Calculated properties

1. chromium manganese tin nitride (CrMn2SnN) in P4/mmm, #123: r2SCAN meta-GGA quadrupole coupling size (N) 0.519 MHz, highest NQR line (N) 0.390 MHz
2. zinc iron fluoride (ZnFe4F12) in C2/m, #12: r2SCAN+U elastic constant (C44) 35.2 GPa, elastic constant (C55) 56.6 GPa, elastic constant (C66) 28.8 GPa, elastic constant (C15) -13.6 GPa, elastic constant (C25) 3.0 GPa, elastic constant (C35) -24.1 GPa